Computed values

Compound	Symmetry	Functional	Result	expt.
Pd6GeSi2	P-6	MACE-MPA-0 (machine-learned potential)	lowest optical phonon frequency at Γ (imaginary shown as negative) 55.47 cm⁻¹	-
diamond cubic Si	Fd-3m	CHGNet 0.3.0 (machine-learned potential)	incompressibility 70 GPa	bulk modulus 98 GPa (cubic diamond, 298 K)